Simulation summary

We ran r²SCAN on GaV₃C [Pm-3m] (remark: doubtful) and found that its bulk elastic modulus is 204 GPa.

We ran PBEsol on ZnCaSi [P-6m2] and found that its bulk elastic modulus is 59 GPa.